We ran PBEsol on r2SCAN+rVV10 geometries on Ruddlesden-Popper Sr5Ti4O13 with 2 Ca for Sr in 2 formula units (lowest arrangement found, stress-free, space group Cc, the ideal Ruddlesden-Popper cell's axes a ≤ b) (remark: not checked against measurements) and found that its mean Born effective charge of Sr along a is 2.50 e, its mean Born effective charge of Sr along b is 2.50 e, its mean Born effective charge of Sr along c is 2.51 e, its mean Born effective charge of Ca along a is 2.33 e, its mean Born effective charge of Ca along b is 2.33 e and its mean Born effective charge of Ca along c is 3.16 e.
We ran PBEsol on r2SCAN+rVV10 geometries on a (110)-oriented SrTiO3/CaTiO3 perovskite superlattice (1 and 3 cation planes in turn, stress-free, space group Pcc2, pseudocubic axes a ≤ b) (remark: not checked against measurements) and found that its mean Born effective charge of Sr along a is 2.49 e, its mean Born effective charge of Sr along b is 2.49 e, its mean Born effective charge of Sr along c is 2.58 e, its mean Born effective charge of Ca along a is 2.49 e, its mean Born effective charge of Ca along b is 2.49 e and its mean Born effective charge of Ca along c is 2.56 e.